According to PBEsol ΔSCF on r2SCAN geometries, Ge on Zr's site next to Y on Zr's site in monoclinic ZrO2 in P21/c (charge -1, atom: Y with 7 O at 2.17 to 2.40 Å, part of the defect) (remark: such values missed their lab check, which had only other elements) has a core-level Y 3d binding-energy shift (relative to Y on Zr's site at charge -1) of 0.29 eV.